Computed values

crystal; case; theory; remark; E_vert(+2 → +1) − EV in 4H-SiC [eV]; Franck-Condon relaxation energy in charge state +1 after the vertical transition from +2 [eV]; ΔQ = (Σ mi ΔR_i²)^½ between charge states +2 and +1 [amu^½ Å]
oxygen vacancy near the interface of nitridation-treated SiO₂ on the polar surfaces of 4H-SiC; 4.6 Å inside amorphous SiO₂ from interface 1 between nitrided SiO₂ and the (0001) Si face of 4H-SiC, 2-fold Si-coordinated site; HSE06; "one site in one model; a metastable level; this method missed its lab check"; 2.76; 2.27; 6.2